Computed values

* gaseous Al(N(CH3)2)2(Me-amd), 10 Pa in 100 Pa of N2, Me-amd: N,N'-dimethylacetamidinate: unimolecular rate theory on ωB97M-V//PBE0-D3(BJ) (remark: this method missed its lab check on main-group rates) log10 of the total rate of unimolecular breakdown in one step, in s⁻¹, at 400 °C -1.8
* sinoite (disilicon dinitride oxide), interstitial Ar diffusion, path: the lowest for long-range travel along one line, charge 0: DFT (r2SCAN) (remark: not checked against measurements) Em(ΔV/V0 = -1.5%, hydrostatic strain) 0.825 eV, Em(ΔV/V0 = +1.5%, hydrostatic strain) 0.786 eV, migration energy at -2% biaxial strain in the (001) plane 0.951 eV, migration energy at +2% biaxial strain in the (001) plane 0.708 eV, migration energy at -1% strain under uniaxial stress along [100] 0.804 eV, migration energy at +1% strain under uniaxial stress along [100] 0.809 eV
* [Hf(C₆H₁₂NO₃)(OH)(H₂O)₂] in water, capped octahedral, singlet, ligand bound by 3 alcohol O and 1 amine N; ligand, in any protonation state: triethanolamine: B3LYP-D4/C-PCM with no outer waters maximum harmonic frequency ω_max 3836 1/cm
* a shorted capacitor of wurtzite Al0.67Sc0.33N (0001) between Mo(110) electrodes, 8 cation planes thick, ordered alloy with zigzag chains of the rarer cation, bcc Mo strained to fit the film, abrupt single-domain model, with Al in place of all the outermost cations at its top interface, polarized toward the top interface: LDA on r2SCAN+rVV10 geometries (remark: not checked against measurements) normal component of the electric field within the film (negative if directed against the polarisation) 2.1 MV/cm
* a-InGaZnO (In:Ga:Zn = 4:2:3), O atom (bonded to 3 In and 1 Zn; 2.67 Å from the defect) at an O vacancy with one H 3.4 Å away (charge -1; as H on metal; the missing O was bonded to 1 In, 1 Ga and 2 Zn; the metals nearest to the vacant site are In at 1.4 Å, In at 2.1 Å, In at 2.1 Å, Zn at 3.0 Å and Ga at 3.4 Å): LAK on r2SCAN geometries (remark: such values missed their lab check; a learned potential made the glass; metals trap two of the electrons, and in HSE06 such forms are almost never as stable as charge +1) ¹⁷O C_Q 2.92 MHz
* bilayer of BiTeCl (Te-Bi-Cl from the bottom) on BiTeCl (Cl-Bi-Te from the bottom) sliding from AcB CaB to AcB AbC stacking, stacking listed bottom to top, anions in uppercase: optB86b-vdW (remark: not checked against measurements; sensitive to the choice of valence shells) interlayer binding energy 19.25 meV/Å^2, sliding barrier ΔE 25.06 meV per unit cell, areal sliding energy barrier 1.613 meV/Å^2, critical shear stress for interlayer sliding 337 MPa
* ZB indium(III) phosphide, interstitial C diffusion, path: the lowest for long-range travel, charge 0: hybrid DFT (HSE06) (remark: a change of spin could lower the barrier; the same calculation in r2SCAN missed its lab check) migration volume (positive if pressure raises the barrier) -1.5 Å3, minimum ∂Em/∂ε_biax over orientations, (001) plane, tensile strain positive -35 meV/%, strain derivative of the migration barrier for biaxial strain in the (001) plane (tensile positive), maximum over orientations 89 meV/%, (∂Em/∂ε)_min over orientations, uniaxial stress along [110], tension positive -47 meV/%, max. dE_m/dε over orientations (uniaxial stress ∥ [110], tensile ε > 0) 50 meV/%
* Mo(110), with half a layer of O in threefold hollows (2×1), band of the in-plane vibration of H bonded to three Mo (the lower in wavenumber of 2 such; 2 modes per cell) at the reacting site after the step H2 → H* + H* (H2 dissociates at a bond to H), 1.1 nm² cell: DFT-PBEsol (remark: such values missed their lab check in r2SCAN+rVV10; the product may have lower forms) intensity-weighted harmonic frequency ΣI_iω_i/ΣI_i 733 1/cm